- orthorhombic HfO2 (hafnium oxide) (space group Pca21), defect pair of a magnesium atom occupying a hafnium lattice site and a tantalum atom occupying a hafnium lattice site (MgHf–TaHf): r²SCAN (remark: some electrons of Mg_Hf–Ta_Hf(-7) may be the host's own; Mg_Hf–Ta_Hf(-7) may not be converged; some electrons of Ta_Hf(-5) may be the host's own; Ta_Hf(-5) may not be converged) E_b for Mg(Hf)^{2-} + Ta(Hf)^{5-} → (Mg(Hf)-Ta(Hf))^{7-} (positive = bound) -1.33 eV